DFT results

We ran r²SCAN on bismuth substituting for hafnium (BiHf) (3-fold site) in Hf3Sc2N4 (P-3m1) (1/12 substitution) and found that its substitution energy is 3.0 eV.
We ran PBEsol on lithium substituting for selenium (LiSe) (site 1 of 2) in gamma-InSe (R3m) (1/14 substitution) (remark: doubtful) and found that its total spin moment ms of the cell is 0.000 Bohr magnetons and its largest local magnetic moment (spin contribution) is 0.000 Bohr magnetons.